Simulation summary

the reaction Ru(tmm)(CO)* → Ru(tmm)* + CO* on Ru(10-11), tmm: trimethylenemethane | RPBE//rev-vdW-DF2 (remark: this method puts whole depositions too far uphill) | ΔE_rxn (species adsorbed separately) -0.12 eV
clean Mo(110) surface, reaction Mo(MeCp)(CO)2(NO) → Mo(MeCp)(CO)2* + NO* (Mo(MeCp)(CO)2(NO) = dicarbonyl(methylcyclopentadienyl)(nitrosyl)molybdenum), supercell area of 1.12 nm² | r2SCAN+rVV10 (remark: not checked against measurements) | energy change from isolated reactants to adsorbed products, surface annealed -5.41 eV
surface decomposition of SiBr₂* to SiBr* + Br* on the Si termination of tetragonal-phase MoSi₂(112) | rev-vdW-DF2 (remark: not checked against measurements; the surface itself rearranges) | ΔE_rxn (species adsorbed separately) -0.30 eV
amorphous SiO₂ surface with 4.1 OH groups per nm² after chemisorption of Mo(CO)₆ as Mo(CO)₅* with elimination of CO, reaction Mo(CO)5* + H2 → Mo(CO)4(H2)* + CO, supercell area of 1.45 nm² | r2SCAN+rVV10 (remark: not checked against measurements; one patch of a glass that a learned potential made; the slab has a lower form) | ΔE_r for forming the adsorbed products from the non-interacting reactants 0.83 eV | ΔE_r for non-interacting reactants going to non-interacting products 0.98 eV | energy of desorption of the volatile product 0.15 eV